First-principles data

The N(S) defect in stibnite Sb2S3 (Wyckoff 4c, CN = 3 (Sb), d_avg = 2.75 Å) was studied in r²SCAN+rVV10, where its QTAIM charge of the N atom with the defect in the +5 charge state equals -1.31 e, its QTAIM charge of the N atom with the defect in the +4 charge state equals -1.36 e and its QTAIM charge of the N atom with the defect in the -1 charge state equals -1.53 e.